| Compound | Space group | Case | Functional | Remark | a_iso(¹¹⁹Sn) [MHz] | ¹¹⁹Sn dipolar hyperfine coupling T (A∥ = a_iso + 2T) [MHz] |
|---|---|---|---|---|---|---|
| rutile SnO2 | P42/mnm | Zn on Sn's site next to interstitial H, charge 0, spin 1/2, about C1 symmetry, nucleus: Sn with 6 O at 2.05 to 2.08 Å, 4.8 Å from the atom with the most spin | PBEsol on HSE06 geometries | the isotropic part lacks core polarization | 24.9 | -0.36 |